Calculated properties

According to r2SCAN, AuIr2Mg6 (#164) has a cell volume per atom of 16.9 Å³ per atom.